First-principles data

According to DFT (r2SCAN), SrAgP in I41md has an electric field gradient Vzz at P of -4.50 ×10²¹ V/m² and a η of the EFG at P of 0.12.
According to DFT (r2SCAN), Sc2VIr5B2 in P4/mbm has an electric field gradient Vzz at Sc of -0.67 ×10²¹ V/m², a η of the EFG at Sc of 0.61, an abs(CQ) for Sc of 3.55 MHz, a highest NQR transition frequency for Sc of 0.731 MHz, an electric field gradient Vzz at V of -0.88 ×10²¹ V/m² and a η of the EFG at V of 0.00.